glassy Al0.79Si0.16Ti0.05O1.6 was studied in r2SCAN+rVV10 (remark: a learned potential made the glass), where its vibrational specific heat (harmonic, T = 100 K) equals 0.226 J/g·K, its vibrational specific heat (harmonic, T = 150 K) equals 0.395 J/g·K, its vibrational specific heat (harmonic, T = 200 K) equals 0.544 J/g·K, its vibrational specific heat (harmonic, T = 250 K) equals 0.668 J/g·K, its vibrational specific heat (harmonic, T = 300 K) equals 0.767 J/g·K and its vibrational specific heat (harmonic, T = 400 K) equals 0.906 J/g·K.

melt-quenched amorphous Ni0.69Mg0.12Si0.19 was studied in r2SCAN (remark: a learned potential made the glass), where its vibrational specific heat (harmonic, T = 100 K) equals 0.254 J/g·K, its vibrational specific heat (harmonic, T = 150 K) equals 0.353 J/g·K, its vibrational specific heat (harmonic, T = 200 K) equals 0.408 J/g·K, its vibrational specific heat (harmonic, T = 250 K) equals 0.440 J/g·K, its vibrational specific heat (harmonic, T = 300 K) equals 0.460 J/g·K and its vibrational specific heat (harmonic, T = 400 K) equals 0.481 J/g·K.

amorphous Hf74Y15Si11 oxide was studied in r2SCAN+rVV10 (remark: a learned potential made the glass), where its vibrational specific heat (harmonic, T = 100 K) equals 0.127 J/g·K, its vibrational specific heat (harmonic, T = 150 K) equals 0.189 J/g·K, its vibrational specific heat (harmonic, T = 200 K) equals 0.238 J/g·K, its vibrational specific heat (harmonic, T = 250 K) equals 0.275 J/g·K, its vibrational specific heat (harmonic, T = 300 K) equals 0.303 J/g·K and its vibrational specific heat (harmonic, T = 400 K) equals 0.339 J/g·K.

glassy hafnium silicon oxynitride (Si/(Hf+Si) = 0.15, N/(N+O) = 0.5) was studied in r2SCAN+rVV10 (remark: a learned potential made the glass), where its vibrational specific heat (harmonic, T = 500 K) equals 0.315 J/g·K and its vibrational specific heat (harmonic, T = 600 K) equals 0.327 J/g·K.

Within r2SCAN+rVV10, amorphous Si73Al27 oxynitride with 43% N (remark: a learned potential made the glass) is found to have a vibrational specific heat (harmonic, T = 100 K) of 0.205 J/g·K, a vibrational specific heat (harmonic, T = 150 K) of 0.363 J/g·K, a vibrational specific heat (harmonic, T = 200 K) of 0.503 J/g·K, a vibrational specific heat (harmonic, T = 250 K) of 0.624 J/g·K, a vibrational specific heat (harmonic, T = 300 K) of 0.725 J/g·K and a vibrational specific heat (harmonic, T = 400 K) of 0.875 J/g·K.

glassy hafnium lanthanum silicon oxynitride (La/(Hf+La+Si) = 0.23, Si/(Hf+La+Si) = 0.07, N/(N+O) = 0.43) was studied in r2SCAN+rVV10 (remark: a learned potential made the glass), where its vibrational specific heat (harmonic, T = 100 K) equals 0.122 J/g·K, its vibrational specific heat (harmonic, T = 150 K) equals 0.173 J/g·K, its vibrational specific heat (harmonic, T = 200 K) equals 0.214 J/g·K, its vibrational specific heat (harmonic, T = 250 K) equals 0.244 J/g·K, its vibrational specific heat (harmonic, T = 300 K) equals 0.266 J/g·K and its vibrational specific heat (harmonic, T = 400 K) equals 0.295 J/g·K.

glassy boron-nitrogen-hydrogen (39 at.% B, 26 at.% N and 35 at.% H, density 2.630 g/cm³) was studied in r2SCAN+rVV10 (remark: a learned potential made the glass; the glass is under strong stress), where its vibrational specific heat (harmonic, T = 500 K) equals 1.62 J/g·K and its vibrational specific heat (harmonic, T = 600 K) equals 1.86 J/g·K.

glassy W-B-Ti (40 at.% B and 10 at.% Ti, balance W) was studied in r2SCAN (remark: a learned potential made the glass), where its vibrational specific heat (harmonic, T = 500 K) equals 0.224 J/g·K and its vibrational specific heat (harmonic, T = 600 K) equals 0.231 J/g·K.

glassy Zr0.51Si0.29N0.2 was studied in r2SCAN (remark: a learned potential made the glass), where its vibrational specific heat (harmonic, T = 100 K) equals 0.193 J/g·K, its vibrational specific heat (harmonic, T = 150 K) equals 0.273 J/g·K, its vibrational specific heat (harmonic, T = 200 K) equals 0.323 J/g·K, its vibrational specific heat (harmonic, T = 250 K) equals 0.354 J/g·K, its vibrational specific heat (harmonic, T = 300 K) equals 0.375 J/g·K and its vibrational specific heat (harmonic, T = 400 K) equals 0.398 J/g·K.

melt-quenched amorphous W0.64Ta0.36 was studied in r2SCAN (remark: a learned potential made the glass; some cells are partly ordered), where its vibrational specific heat (harmonic, T = 100 K) equals 0.0998 J/g·K, its vibrational specific heat (harmonic, T = 150 K) equals 0.118 J/g·K, its vibrational specific heat (harmonic, T = 200 K) equals 0.125 J/g·K, its vibrational specific heat (harmonic, T = 250 K) equals 0.129 J/g·K, its vibrational specific heat (harmonic, T = 300 K) equals 0.131 J/g·K and its vibrational specific heat (harmonic, T = 400 K) equals 0.134 J/g·K.

Within r2SCAN, amorphous Ta49Ti34B17 (remark: a learned potential made the glass) is found to have a vibrational specific heat (harmonic, T = 500 K) of 0.223 J/g·K and a vibrational specific heat (harmonic, T = 600 K) of 0.226 J/g·K.

glassy Si-C (14 at.% C, balance Si, density 2.431 g/cm³) was studied in r2SCAN+rVV10 (remark: a learned potential made the glass), where its vibrational specific heat (harmonic, T = 500 K) equals 0.866 J/g·K and its vibrational specific heat (harmonic, T = 600 K) equals 0.894 J/g·K.